DFT results

Within DFT-PBEsol, SnSi3 (space group P-3m1) is found to have a lowest optical phonon at the zone centre (negative if imaginary) of 45.17 cm⁻¹, a mean lattice thermal conductivity at 300 K of 39.28 W/(m K), a lattice thermal conductivity across the c axis at 300 K of 45.40 W/(m K), a lattice thermal conductivity along the c axis at 300 K of 27.04 W/(m K) and a mean lattice thermal conductivity at 300 K with a single isotope of each element of 43.24 W/(m K).
Within r2SCAN+D3(BJ), MgSnS3 (space group R-3) is found to have a lowest optical phonon at the zone centre (negative if imaginary) of 87.67 cm⁻¹.
Within DFT-HSE06, Cu2CdHfSe2Te2 (space group Fmm2) is found to have a lowest optical phonon at the zone centre (negative if imaginary) of 41.61 cm⁻¹.
Within DFT-HSE06, Ti2VB2 (space group P4/mbm) is found to have a lowest optical phonon at the zone centre (negative if imaginary) of 209.2 cm⁻¹.